Computed values

| formula | symmetry | case | theory | vacuum work function [eV] |
|---|---|---|---|---|
| V2In | I4/mmm | (100) surface, 4.7 Å film | HSE | 3.53 |